At the OFR2 level, zincblende GeC [F-43m, no. 216] (remark: doubtful: it includes the strain energy of another functional's geometry) shows a mixing energy relative to Ge and C in the Fd-3m structure of 307.3 meV per atom.

According to GFN1-xTB (tight binding), GeC7 [P-43m, no. 215] has a mixing energy relative to Ge and C in the Fd-3m structure of 960.4 meV per atom.